Crystal, Symmetry, Case, measured, Theory, Remark, Result
splitting of surface-bound MoO2(NH3)Br into surface-bound MoO2(NH2)Br and one hydrogen adatom on the (001) face of beta-Mo2N terminated by molybdenum and nitrogen, -, -, -, harmonic transition-state theory on optB88-vdW//rev-vdW-DF2, the same calculation in rev-vdW-DF2 missed its lab check on barriers, "log10 of the forward rate constant in s⁻¹ (200 °C) 7.6; log10 of the forward rate constant in s⁻¹ (300 °C) 8.4; log10 of the forward rate constant in s⁻¹ (400 °C) 8.9; log10 of the backward rate constant in s⁻¹ (300 °C, per site at unit coverages) -1.1"
elementary step CH2N* → CH2* + N* over the nitrogen-terminated (10-11) facet of ε-phase TaN, -, -, -, harmonic transition-state theory on RPBE//rev-vdW-DF2, -, "log10 of the forward rate constant in s⁻¹ (200 °C) -1.7; log10 of the forward rate constant in s⁻¹ (300 °C) 0.9; log10 of the forward rate constant in s⁻¹ (400 °C) 2.8; log10 of the backward rate constant in s⁻¹ (300 °C, per site at unit coverages) -5.8"
amorphous phase of In-Ga-Zn-O with 4:2:3 cation stoichiometry, -, "O atom (of a hydroxyl; neighbours In at 2.23 Å (which has 5 O), In at 2.26 Å (6 O), In at 2.31 Å (5 O); H at 0.995 Å; 1.0 Å from the defect) at interstitial H (charge +1; as a hydroxyl; nearest metals In at 2.6 Å, In at 2.6 Å, In at 2.7 Å, Ga at 2.8 Å and In at 3.0 Å), 1 eV broadening, energy scale calibrated to ZnO's measured peak", -, r2SCAN with half a core hole, such values missed their lab check; a learned potential made the glass, onset of the O K-edge absorption (where the cross-section reaches 0.25 Mb) 532.93 eV; centroid of the O K-edge absorption (over 528 to 548 eV) 539.87 eV; peak energy of the O K-edge absorption (1st of 3 peaks) 534.3 eV; peak energy of the O K-edge absorption (2nd of 3 peaks) 540.4 eV; peak energy of the O K-edge absorption (3rd of 3 peaks) 544.8 eV
CF on α-cristobalite SiO2(101) with 4.9 single silanols per nm², -, "coverage 0.61 per nm², reacted: CHOF (with OH from the surface, on Si)", -, RPBE-D3//r2SCAN+rVV10, the same calculation in r2SCAN+rVV10 missed its lab check; other products may be lower, reactive adsorption energy from the gas (negative if exothermic) -1.89 eV
free-standing (001) slab of polar orthorhombic (Pca21) Hf0.5Zr0.5O2 with 6 cation layers, -, "polar axis c, Hf and Zr in alternate planes, 1×2 cell, with 2 × (OH⁻ added on the positive face and H⁺ added on the negative face), doped with 2 La for Hf and 1 O vacancy per 53 Å² cell, dopants in the outermost cation layer at the polarization's positive face", -, LDA on r2SCAN+rVV10 geometries, not checked against measurements; includes a lasting rearrangement of the host; sensitive to the arrangement of H, change on doping in the vacuum-level step (polarization's positive face minus polarization's negative face) -0.35 eV
hexagonal La2O3, "P-3m1, No. 164", "In hopping between interstitial positions, path: the lowest for long-range travel within one plane, charge +1", -, DFT-HSE06, not checked against measurements, migration barrier 0.64 eV
ZrO2:Gd (6.25 cat%) in the monoclinic P21/c phase with compensating V_O on 1.56% of sites, -, "clamped to the polar phase's (001) plane at -3% biaxial strain, in its own lowest orientation, one quasi-random Zr30Gd2O63 cell", -, DFT (LDA), not checked against measurements; the monoclinic phase is strongly distorted, "mean static permittivity (at fixed strain) 18.9; static permittivity normal to the film (at fixed strain, with its long axis along the film's normal and its twofold axis in the film's plane) 16.7; mean optical permittivity 5.24; lowest principal static permittivity (at fixed strain) 16.7; middle principal static permittivity (at fixed strain) 19.0; highest principal static permittivity (at fixed strain) 20.9"
Pd2Si(20-21) slab, "P-62m, No. 189", outer planes as cut: Pd/Si/Pd/Pd2Si at depths of 0.0/0.1/0.4/0.5 Å, Pd2Si (P-62m): work function = 5.1 eV, optB88-vdW//rev-vdW-DF2, not checked against measurements, work function 5.1 eV
gas-phase ion-pair formation e⁻ + TeCl(NEtMe) → Te(NEtMe)⁺ + Cl⁻ + e⁻, -, -, -, B2GP-PLYP-D3(BJ)//ωB97X-D3(BJ), not checked against measurements; a ground state's spin is unsure, thermochemical threshold energy at 0 K 6.47 eV
amorphous In-Ga-Zn oxide (In:Ga:Zn = 2:2:1), -, "O atom (bonded to 2 In and 1 Ga at 1.94 to 2.11 Å), defect-free, quenched sample 8", -, r2SCAN with semicore states, such values missed their lab check; a learned potential made the glass, quadrupole coupling C_Q of ¹⁷O 3.08 MHz
m-ZrO2, -, "Zr-site As, charge -1", -, DFT-r2SCAN, such values missed their lab check, initial-state O 1s binding-energy shift from the perfect crystal (one atom 2.7 Å from the defect's centre) -0.64 eV; initial-state O 1s binding-energy shift from the perfect crystal (mean over 2 atoms 3.5 Å from the defect's centre) -0.07 eV; initial-state O 1s binding-energy shift from the perfect crystal (one atom 3.7 Å from the defect's centre) -0.12 eV; initial-state O 1s binding-energy shift from the perfect crystal (one atom 4.7 Å from the defect's centre) -0.34 eV
CoSi, "P213, No. 198", Si-site Mo, -, DFT-PBEsol, not checked against measurements, "formation energy relative to that of Mo's most stable site (extreme Co-rich limit, where a native defect costs no energy) 0.00 eV; formation energy relative to that of Mo's most stable site (extreme Si-rich limit, where a native defect costs no energy) 2.14 eV; formation energy relative to that of Mo's most stable site (chemical potentials midway between their two extremes) 0.11 eV"
InP, -, "In-site Au, charge -2, no free-carrier scattering, 1e20 defects/cm³", -, HSE06 (partly with r2SCAN force constants) + T-matrix and Boltzmann transport, the same calculation in r2SCAN missed its lab check on dopants that give free carriers; the defect's scattering is probably a little low, lattice thermal conductivity at 300 K (with only the defect's force-constant change) 31.1 W/(m K)
GaAs, "F-43m, No. 216", "interstitial copper at the 90° Shockley partial with an arsenic core, Burgers vector 1/6⟨112⟩, line along ⟨110⟩, glide plane (111), core structure: glide set, with the double-period reconstruction, one defect per 16.0 Å of line", -, HSE06 on r2SCAN geometries, "not checked against measurements; includes the potential of a charged line, which depends on the cell", "transition level above the bulk valence band (+1/-1, at the core) 0.32 eV; transition level above the bulk valence band (-1/-3, at the core) 0.76 eV"
*MoO(OH)Cl2 → *MoOCl2 + *OH on the Si-terminated (110) facet of Mo3Si, -, -, -, rev-vdW-DF2, -, Mo-O distance in the transition state (breaking bond) 2.67 Å; magnitude of the transition state's imaginary frequency (rigid slab) 132 cm-1; net Bader charge on the adsorbate in the transition state -2.18 e; zero-point correction to the forward barrier -0.04 eV
low-density amorphous InGaZnO4 (5.53 g/cm³), -, "O atom (bonded to 1 In, 1 Ga and 1 Zn; 3.35 Å from the defect) at interstitial H (charge +1; as a hydroxyl; nearest metals In at 2.6 Å, Ga at 2.6 Å, In at 3.0 Å, Ga at 3.0 Å and Zn at 3.5 Å)", -, HSE06 on r2SCAN geometries, such values missed their lab check; a learned potential made the glass; includes a lasting rearrangement of the glass, quadrupole coupling C_Q of ¹⁷O 3.59 MHz